[r²SCAN] tetragonal Au₆PdTl (I4/mmm, no. 139): volume = 18 Å³ per atom
[r²SCAN] monoclinic O₂₁PbTa₃Y₈ (C2, no. 5), (0 0 1) slab (remark: may be polar): surface energy = 1.2 J/m²